Simulation summary

* Cu₂V₆TiTa₃ (R3m, #160): SG4 (remark: doubtful: it includes the strain energy of another functional's geometry) energy relative to the composition-weighted average of Ti₂V₃Cu and Ta₂V₃Cu in their R3̄m forms 2.281 meV per atom